First-principles data

* CoPt2Al4 (#166): PET-OMat-S (machine-learned potential) elastic constant C44 74.87 GPa, Poisson's ratio (Hill average) 0.281, longitudinal speed of sound in a polycrystal 5.345 km/s, transverse speed of sound in a polycrystal 2.951 km/s, elastic Debye temperature 398.0 K